Simulation summary

| Compound | Space group | Case | Theory | Result |
|---|---|---|---|---|
| type-II clathrate Ge | Fd-3m | - | r2SCAN+rVV10 | computed direct band gap 1.05 eV |
| trigonal Ca2SnTe3 | P-3m1 | interstitial hydrogen (H(i)) | the study of a defect (r2SCAN, against HSE06's band edges) | defect formation energy E_f (EF at midgap, most favorable chemical potentials) 1.56 eV |
| Cu2Te3 | C2/m | (111) surface | r2SCAN+rVV10 | surface energy per unit area 0.38 J/m^2 |
| monoclinic Ac2MgHfTe6 | P21/c | - | r2SCAN+rVV10 | formation energy -1.45 eV/atom |